DFT results

crystal & space group & case & functional & remark & result \\
\hline
the reaction H2O* + Cl* → HCl* + OH* on Al/Co-terminated CoAl(110) & - & - & harmonic transition-state theory on r2SCAN+rVV10//rev-vdW-DF2 & the same calculation in rev-vdW-DF2 missed its lab check on barriers; the slab's lower magnetic state isn't used & log10 of the forward rate constant in s⁻¹ at 200 °C, per site at unit coverages 3.2; log10 of the forward rate constant in s⁻¹ at 300 °C, per site at unit coverages 4.9; log10 of the forward rate constant in s⁻¹ at 400 °C, per site at unit coverages 6.0; log10 of the reverse rate constant in s⁻¹ at 300 °C, per site at unit coverages 11.2 \\
(-111)-oriented monoclinic HfO2 after surface hydroxylation (2.3 × 10¹⁴ terminal and 2.3 × 10¹⁴ bridging OH groups/cm²) & - & N atom (bonded to 2 C and Hf) of intact adsorbed Hf(NEtMe)4, adsorbate coverage of 0.76 per nm² & PBEsol ΔSCF on r2SCAN+rVV10 geometries & not checked against measurements & N 1s core-level shift relative to N bonded to 2 C and one Hf in gas-phase Hf(NEtMe)4 -0.44 eV \\
(01-12) GaF3 with one additional GaF3 unit & - & reaction Ga* + 3 F* + Hhfac(g) → GaF2(hfac)(g) + HF(g) at the added Ga atom (originally bonded to 6 F), surface unit cell of 2.01 nm² & rev-vdW-DF2//r2SCAN+rVV10 & r2SCAN+rVV10 missed its lab check on which materials etch & energy of the overall reaction per atom removed 1.47 eV \\
Sr2Pt2Cd & Immm, no. 71 & r2SCAN-relaxed structure, a < b < c & PBEsol + Boltzmann transport with a constant relaxation time & the same calculation in r2SCAN missed its lab check on Hall coefficients for a constant mean free path; a component's sign depends on the scattering that is assumed & ordinary low-field Hall coefficient RH for B ∥ a at 295 K (negative for electrons) 0.409 ×10⁻¹⁰ m³/C; ordinary Hall effect (OHE) coefficient in a weak b-axis magnetic field at 295 K (negative for electrons) -1.13 ×10⁻¹⁰ m³/C; weak-field ordinary Hall constant at 295 K for a c-axis field (positive if hole-like) 0.706 ×10⁻¹⁰ m³/C; directionally averaged low-field Hall coefficient R0 at T = 295 K -0.005 ×10⁻¹⁰ m³/C \\